Calculated properties

Formula; Symmetry; System; Theory; Remark; Result
MgZn3Se4; P-43m; Pd on Mg's site, an ordered alloy; DD-RSH-CAM; -; "highest stable charge 1 e; lowest stable charge -1 e"
reaction Si2H6* → SiH3SiH2* + H* on Ru/Si-terminated CsCl-type RuSi(110) with 6.2 CO per nm² preadsorbed; -; lateral cell area: 0.97 nm²; harmonic transition-state theory on RPBE//rev-vdW-DF2; the saddle has no imaginary mode on a rigid slab; log10 of the backward rate constant in s⁻¹ (300 °C, per site at unit coverages) 2.2
clean rutile TiO2 (110) surface; -; ordered monolayer of the carboxylic acid C19H38O2 (R-COOH → RCOO* + H*, R = octadecyl, H* on a surface anion); r2SCAN+rVV10 on rev-vdW-DF2 geometries; "not checked against measurements; sensitive to the slab's thickness; a small difference, which magnifies errors; at one density or more, not every molecule is bonded to the surface; at one density or more, protons moved, so the layer isn't quite the equation's product"; reaction energy per added molecule (on going from 3.49 to 5.23 per nm², negative if favourable) -2.3 eV
IrF5 adsorbed on the Ir(100) surface; -; -; r2SCAN+rVV10//rev-vdW-DF2; the same calculation in rev-vdW-DF2 missed its lab check on binding energies; "harmonic free energy of adsorption at 10 Pa (200 °C) -3.29 eV; harmonic free energy of adsorption at 10 Pa (300 °C) -2.99 eV; harmonic free energy of adsorption at 10 Pa (400 °C) -2.70 eV"
cubic gallium monoarsenide; -; copper–nitrogen complex (CuGa–NAs), charge -2, C3v symmetry, local vibrational mode: the 2nd highest of 2; PBEsol at r2SCAN's lattice; -; harmonic wavenumber (64-site cell, one k-point) 411 cm-1
wurtzite gallium mononitride; -; indium–manganese complex (InGa–MnGa), charge +2, spin 1, about C1 symmetry, nucleus: Ga with 4 N at 1.92 to 2.04 Å, 3.24 Å from the atom with the most spin, mean of 2 alike; HSE06 hybrid DFT; the isotropic part lacks core polarization; "isotropic ⁶⁹Ga hyperfine coupling a 26.1 MHz; axial ⁶⁹Ga hyperfine coupling b (A∥ = a + 2b) 1.83 MHz"
Al(C2H5)Cl2 surface species on a NiAl(100) slab with aluminum termination; -; -; rev-vdW-DF2; this method missed its lab check on binding energies; "harmonic free energy of adsorption at 10 Pa (200 °C) -1.26 eV; harmonic free energy of adsorption at 10 Pa (300 °C) -0.99 eV; harmonic free energy of adsorption at 10 Pa (400 °C) -0.72 eV"
orthorhombic disilicon dinitride oxide; Cmc2_1; fluorine–fluorine complex (FO–FO), q = -1, S = 1/2, approximate Cs symmetry; PBEsol on HSE06 geometries; this charge is never the stable one; "net spin on all the F atoms 0.17 electrons; net spin on all the N atoms 0.22 electrons; net spin on all the O atoms 0.01 electrons; net spin on all the Si atoms 0.59 electrons"
RuCp2 adsorbed on AlN(10-10), with one OH on each top Al and one H on each top N; -; associative (non-dissociative) adsorption at 1.08 nm⁻²; ωB97M-V//r2SCAN+rVV10; "not checked against measurements; the surface is metastable, as it has a lower form"; adsorption energy (negative if bound) -0.65 eV
hexagonal La2O3; P-3m1; Ge on La's site, net spin 1 μB at charge 0 and 0 μB at charge -1, in a metastable form at charge -1; r2SCAN meta-GGA; "one charge is never the lowest (negative U); such energies were too low in their lab check"; "vertical emission energy if radiative (electron capture at charge 0) 0.44 eV; vertical photoionization energy (electron release from charge -1) 3.58 eV"
α-Al2O3; R-3c; C on O's site next to Ca on Al's site, charge +1, atom: Al with 3 O at 1.72 to 1.75 Å and 1 C at 1.93 Å, 1.9 Å from the defect; PBEsol ΔSCF on r2SCAN geometries; such values missed their lab check, which had only other elements; core-level Al 2p binding-energy shift (relative to the perfect crystal) -0.33 eV
C interstitial near the nitrided SiO2/4H-SiC interface on the polar (0001) and (000-1) faces; -; 1.8 Å into the amorphous SiO2 from interface 1, the Si face, (0001), of 4H-SiC against nitrided SiO2, bonded to 1 C + 1 H at charge +2, bonded to 1 C + 2 Si at charge -2, Fermi level at the VBM of 4H-SiC, against graphite; HSE06 hybrid DFT; "one site in one model; the defect moves or rebonds away from this site; not checked against measurements"; "formation energy (charge +1) -0.22 eV; formation energy (charge 0) 0.29 eV"
amorphous GaZnO_x (Ga/Zn = 1/1); -; "O atom (bonded to 1 Ga and 2 Zn; 3.33 Å from the defect) at an O vacancy (charge 0; the missing O was bonded to 3 Ga; nearest metals Ga at 1.5 Å, Ga at 1.9 Å, Ga at 2.1 Å, Zn at 3.2 Å and Zn at 3.6 Å)"; r2SCAN meta-GGA; "such values missed their lab check; a learned potential made the glass; includes a lasting rearrangement of the glass"; "quadrupole coupling C_Q of ¹⁷O 4.36 MHz; field-gradient asymmetry η 0.36"
polar orthorhombic hafnium(IV) oxide; Pca2_1; arsenic substituting for oxygen (AsO), at the 4a Wyckoff position with 3 Hf + 1 O neighbours, average distance 2.21 Å; r2SCAN meta-GGA; -; Bader charge of the As atom (defect charge +7) 2.89 e
amorphous InZnO_x (In/Zn = 1/1); -; "Zn atom (neighbours O at 1.92, 1.94 and 1.95 Å; H at 1.65 Å; nearest metal In at 2.90 Å; 1.65 Å from the defect) at an O vacancy holding one H (charge +1; as H on metal; the missing O was bonded to 3 In and 1 Zn; nearest metals Zn at 1.8 Å, In at 2.2 Å, In at 2.3 Å, In at 2.8 Å and In at 2.9 Å)"; HSE06 on r2SCAN geometries; "such values missed their lab check; a learned potential made the glass"; "quadrupole coupling C_Q of ⁶⁷Zn -12.3 MHz; field-gradient asymmetry η 0.52"
adsorbate-free Cu2O(111); -; reaction Cu* + HCl(g) + TMEDA(g) → Cu vacancy holding 1 H + CuCl(TMEDA)(g) (TMEDA = tetramethylethylenediamine) at a top Cu atom (originally bonded to 1 O), A = 1.24 nm² per surface cell; r2SCAN+rVV10; "not checked against measurements; its electronic state is in doubt"; overall reaction energy per atom removed -0.71 eV
W diffusion along the Si-terminated 3C-SiC(111)/Ir(111) coincidence interface; -; 4:3 lattice match, 30° rotation, strains of 1.9% and 1.9% in SiC; DFT (PBEsol); "the same calculation in r2SCAN missed its lab check; an idealized interface"; "energy of the substitutional W above the most stable state of W there 0.00 eV; energy of the pair of substitutional W and a vacancy on Ir sites above the most stable state of W there 1.45 eV"
baddeleyite (zirconium(IV) oxide); -; aluminum–gallium complex (AlZr–GaZr), charge -1, spin 1/2, about C1 symmetry, nucleus: O with 1 Al at 1.94 Å and 1 Zr at 2.23 Å, with the most spin; DD-PBE0 on HSE06 geometries; this charge is never the stable one; "isotropic ¹⁷O hyperfine coupling a -43.0 MHz; axial ¹⁷O hyperfine coupling b (A∥ = a + 2b) -120 MHz; quadrupole coupling eQVzz/h of ¹⁷O -13.5 MHz; net spin on the atom (in its Voronoi cell) 0.793 electrons"
In-Ga-Zn oxide (amorphous, 1:3:6 metal atomic ratio); -; "O atom (bonded to 1 In, 1 Ga and 1 Zn; 3.73 Å from the defect) at an O vacancy with one H 2.9 Å away (charge -1; as H on metal; the missing O was bonded to 1 Ga and 2 Zn; the metals nearest to the vacant site are Ga at 1.5 Å, Zn at 1.7 Å, Zn at 1.8 Å, Zn at 2.7 Å and Ga at 3.3 Å)"; HSE06 on r2SCAN geometries; "such values missed their lab check; a learned potential made the glass; metals trap two of the electrons, and in HSE06 such forms are almost never as stable as charge +1"; quadrupole coupling C_Q of ¹⁷O 5.04 MHz
beta-trisilicon tetranitride; -; boron–carbon complex (BSi–CSi), net magnetization 0 μB (q = -1), 1 μB (q = -2); r2SCAN meta-GGA; the pair isn't bound at some charges; "mass-weighted displacement ΔQ between the charge states (-1/-2) 3.19 amu^½ Å; largest displacement of an atom between the charge states (-1/-2) 0.44 Å"
wurtzite GaN with Be on 4.17% of the cation sites and Hf on 4.17% of the cation sites; -; stress-free, one quasi-random Ga44Be2Hf2N48 cell, single domain; r2SCAN+rVV10; -; "clamped-ion piezoelectric constant e33 -0.89 C/m²; internal-strain part of the piezoelectric constant e33 1.73 C/m²; clamped-ion elastic constant C33 455 GPa"
Zr diffusion along the Σ7 (21-30)[0001] symmetric tilt grain boundary in hcp Ru; -; -; r2SCAN meta-GGA; this method missed its lab check; segregation energy from its most stable site in bulk Ru (negative if bound) -2.17 eV
regular Hf atom (as a self-trapping site) near the interface of HfO2/SiO2 on Si(001) (model 2); -; 0.5 Å into the amorphous SiO2 from interface 2, the first interface of SiO2 with HfO2, at a site bonded to 5 O, Fermi level at the VBM of Si; r2SCAN meta-GGA; "one site in one model; not checked against measurements"; formation energy from the neutral site as built (charge 0) 0.00 eV
As-substituted ZrSi2(021) (Si-terminated, one Si → As, site depth 0.4 Å); -; axis convention c < a < b; r2SCAN+rVV10 on rescaled rev-vdW-DF2 geometries; the same calculation in rev-vdW-DF2 missed its lab check on pure metals; "substitution energy (As taken from gaseous AsH3 minus 3/2 H2, Si returned to solid Si) -1.88 eV; segregation energy (from the like site 5.3 Å deep, negative if this site is favored) -1.00 eV"